Cu (Fm-3m), Ag-B pair (Ag on Cu's site and interstitial B), 108-site supercell, 4.07 Å apart, sharing 1 host neighbour, B beside 6 Cu by PBEsol on rescaled r2SCAN geometries (remark: not checked against measurements; the lone B has another site of nearly the same energy) → pair binding energy (positive when binding is favorable) 0.003 eV